Simulation summary

Sr2Pt2Sn [C2/c]; r2SCAN; absorption of a small sphere in water (400 to 700 nm) 22 μm²/μm³; absorption of a small sphere in water (700 to 1350 nm) 5.4 μm²/μm³
CaPtGeSi2 [I4mm]; r2SCAN; absorption of a small sphere in water (400 to 700 nm) 14 μm²/μm³; absorption of a small sphere in water (700 to 1350 nm) 5.1 μm²/μm³